* NbOI2 (C2), sheet, number of layers: 3: PBE+D3(BJ) electron affinity 4.4 eV
* CaMg2Bi2 (P-3m1): PBE0@PBE calculated Eg (direct) 1.710 eV
* SnO2 (I4/m), (100) facet, d_slab = 5.3 Å: rigid-ion Morse (force field) surface formation energy 1.3 J/m^2
* Cs2NaAsO4 (P2_1/m): PBE+D3 calculated widest gap in the density of states around EF 3.833 eV, calculated HOMO-LUMO gap 3.833 eV
* CuGaS2 (Cm), Mg_Cu center, doped with 25% magnesium and biaxially strained by -1% in the (10-10) plane: DFT-PBE electronic density of states near the Fermi level (within about 0.4 eV) 0.194 states/eV per atom
* Sc2Sb2SeS2Te3, sheet: DFT-r2SCAN (remark: doubtful: it includes the strain energy of another functional's geometry) mixing enthalpy ΔH_mix with respect to Sc2Sb2Se3Te3 and Sc2Sb2S3Te3 in the same 2D structure -8.717 meV/atom
* ordered KBr0.5Cl0.5 (P4/mmm): DFT-r2SCAN max. Γ phonon freq. (computed cell) 146.4 cm^-1, KCl–KBr mixing energy (Fm-3m endmembers as reference) 9.927 meV/atom
* Hg3O2Cl2 (P2_1/c): PBE+D4 (remark: doubtful: it includes the strain energy of another functional's geometry) E_form -0.5 eV per atom
* Sn3SiGe2C6 (Cm): DFT-PBE D_calc 5.943 g/cc, average nearest-neighbour interatomic distance 1.994 Å, lattice constant a 5.898 Å, lattice parameter b 10.22 Å, c-axis length 5.914 Å, conventional-cell β 109.4 deg
* ordered Ge0.25Si0.75O2 (Immm), Ag_Si center (site 1 of 2), 1 in every 9 substituted: DFT-PBEsol lattice constant a 5.537 Å, lattice parameter b 6.080 Å, c-axis length 6.072 Å, mean dopant–neighbour distance over the 6 closest atoms 1.987 Å, change in average atomic volume 3.914 %
* In2TeP (R-3m), Se_P center, 1 in every 7 substituted: PET-OMAD-S (machine-learned potential) substitutional energy -0.8 eV
* Al5Sb3PAs (P1): HSE06@PBE calculated band gap Eg 1.8 eV